Simulation summary

K8Sb2Po in #71 | r2SCAN+rVV10 | theoretical least direct gap with spin-orbit coupling: 0.80 eV
TlTaOCl4 in #5 | r2SCAN+rVV10 | theoretical least direct gap with spin-orbit coupling: 2.73 eV